Computed values

We ran r2SCAN on Zr<sub>3</sub>S<sub>4</sub> (Cmmm) and found that its Zr 4d PDOS at E<sub>F</sub> (states/eV/Zr atom) is 0.92 and its S 3p PDOS at E<sub>F</sub> (states/eV/S atom) is 0.096.

We ran r2SCAN+rVV10 on Bi<sub>3</sub>AuBa<sub>3</sub> (Imm2) and found that its Ba 5d PDOS at E<sub>F</sub> (states/eV/Ba atom) is 0.14, its Au 5d PDOS at E<sub>F</sub> (states/eV/Au atom) is 0.011, its Bi 6s PDOS at E<sub>F</sub> (states/eV/Bi atom) is 0.010 and its Bi 6p PDOS at E<sub>F</sub> (states/eV/Bi atom) is 0.090.